When La3Al11 in Immm is calculated with r²SCAN, the average partial charge on lanthanum by Bader partitioning is 1.22 e and the average partial charge on aluminum by Bader partitioning is -0.33 e. We ran r²SCAN on La₂IrSn in Cmcm and found that its DOS at EF with SOC is 0.50 per eV per atom. We ran r2SCAN+rVV10 on C₉H₄N₃OSTl in P2₁/c and found that its effective mass of holes along c* is 11 m_e and its b-axis hole mass mh,b is 13 m_e. When MgHf₂Al₃ in P6₃/mmc is calculated with r²SCAN, the shear modulus of elasticity is 80.8 GPa, the E is 195 GPa, the Poisson ratio (ν) is 0.21, the theoretical density is 7.12 g/cm^3, the bulk modulus is 111 GPa and the A^U is 0.05. When Al₄SnS₇ in Pc is calculated with r2SCAN + spin-orbit coupling, the hole-band spin splitting is 0.00 meV and the SOC-induced conduction-band spin splitting is 88 meV. We ran r²SCAN on Ca₂Ni₃CuGe₄ in P4̄m2 and found that its abs(CQ) for Cu is 8.67 MHz and its highest Cu NQR frequency is 4.34 MHz. When Ca6Au5In in Cmmm is calculated with r²SCAN, the E_f is -0.76 eV per atom. We ran r2SCAN+U on RbAgCeBr₅ in C2/c and found that its minimum silver–bromine bond distance d_min is 2.68 angstrom, its minimum cerium–bromine bond distance d_min is 2.91 angstrom and its minimum rubidium–bromine bond distance d_min is 3.43 angstrom. We ran HSE on LiPaSnS₄ in Imma and found that its theoretical electronic band gap is 1.41 eV. We ran r²SCAN on Rb₅Pu₂F₁₂ in C2/m and found that its Pu local moment is 3.99 μB. When Cu2TiGa in Fm-3m is calculated with r²SCAN, the L* (CIELAB colour) is 68, the CIELAB a* is 4, the CIE b* is 2 and the CIE 1976 a,b chroma is 4. When LaAgCdAs₂ in P3m1 is calculated with r²SCAN, the mean atomic volume is 24.3 A^3/atom. When BaRhGa₆ in P4/mmm is calculated with r²SCAN, the interband contribution to ε2 at 3 eV is 14 and the interband contribution to ε2 at 5 eV is 7.0. We ran r²SCAN on Ca₂Nb₃Ge₄ in P2₁/c and found that its E_f is -0.57 eV per atom. When K₃Ag₃Bi₂ in R3̄m is calculated with r2SCAN+rVV10, the electron occupation of the 3p subshell per potassium atom is 6.0, the DOS-weighted average of E − E_VBM over occupied K 3p states is -14.45 eV, the electron occupation of the 4d subshell per silver atom is 9.9, the DOS-weighted average of E − E_VBM over occupied Ag 4d states is -3.99 eV, the electron occupation of the 6s subshell per bismuth atom is 1.8 and the DOS-weighted average of E − E_VBM over occupied Bi 6s states is -10.07 eV. We ran r²SCAN on Co₂Ni₃Pt₃ in Immm and found that its cobalt electric field gradient (Vzz) is -3.19 ×10²¹ V/m², its EFG asymmetry parameter η at the Co site is 0.32, its abs(CQ) for Co is 32.4 MHz and its highest Co NQR frequency is 6.87 MHz. When C6H4Cl2O2S in P21/c is calculated with r2SCAN+rVV10 shifted to the HSE06 gap, the refractive index n (λ → ∞) is 1.80, the optical dielectric constant is 3.24, the n(589 nm) is 1.85, the birefringence Δn at long wavelengths is 0.244, the birefringence at a wavelength of 589 nm is 0.274 and the constringence is 23. We ran HSE on Rb3K2AtO6 in C2/m and found that its theoretical electronic band gap is 2.60 eV. We ran r2SCAN+rVV10 on Sn₃P₂Se₆ in P3̄ and found that its Bader volume averaged over Sn sites is 24.1 Å³, its Bader volume averaged over P sites is 19.4 Å³ and its Bader volume averaged over Se sites is 30.9 Å³. We ran HSE on LiErS2 in R-3m (remark: 4f levels left out) and found that its theoretical electronic band gap is 2.92 eV. We ran r²SCAN on Zr₂N₂Se in P3̄m1 and found that its E_f is -1.88 eV per atom. We ran r2SCAN+rVV10 on C₇H₁₁NO₇ in P2₁ and found that its density-of-states mass of conduction electrons is 27 m_e, its effective conduction band density of states (300 K) is 3.5e+21 cm⁻³, its energy separation to the next conduction band is 0.00 eV, its effective mass (holes) is 13 m_e, its hole DOS effective mass is 9.2 m_e and its VB effective density of states at room temperature is 7e+20 cm⁻³. We ran r²SCAN on Zr4RuPd in Cmmm and found that its E_f is -0.45 eV per atom. We ran r2SCAN+U on MnTiF₆ in Fm3̄m and found that its density-of-states mass of conduction electrons is 26 m_e, its effective conduction band density of states (300 K) is 3.3e+21 cm⁻³, its gap to the next-higher conduction band in the same spin channel is 0.00 eV, its effective mass (holes) is 21 m_e, its hole DOS effective mass is 22 m_e and its VB effective density of states at room temperature is 2.6e+21 cm⁻³. When IrTeCl₂ in C2/m is calculated with r²SCAN, the energy above the convex hull is 28 meV/atom, the cohesive energy Ec is 3.60 eV per atom, the theoretical density is 6.87 g/cm^3 and the ΔHf (incl. SOC) is -0.601 eV per atom. When CaIr₂Ga₂ in I4/mmm is calculated with r²SCAN, the Bader volume averaged over Ca sites is 13.2 Å³, the Bader volume averaged over Ir sites is 25.4 Å³ and the Bader volume averaged over Ga sites is 14.0 Å³. When BiMnCl6 in C2 is calculated with r2SCAN+U+rVV10, the DOS-weighted average of E − E_VBM over occupied Cl 3p states is -2.17 eV. When Ge(SO₄)₂ in R3 is calculated with r²SCAN, the K0 is 66 GPa. We ran r²SCAN on La₃Zn₄Al₂ in C2/m and found that its K0 is 59 GPa. When Hg₃Tl in Pm3̄m is calculated with r²SCAN, the K0 is 27 GPa. When CaB₂C₂ in P4/mbm is calculated with r²SCAN, the volume-specific absorption cross-section σ_abs/V of a small sphere in H₂O (400–700 nm) is 15 μm²/μm³ and the volume-specific absorption cross-section σ_abs/V of a small sphere in H₂O (700–1350 nm) is 4.3 μm²/μm³. When La2NiBeI in P-6m2 is calculated with r2SCAN+rVV10, the reflectance dip wavelength is 480 nm and the R at the reflectance dip is 39 %.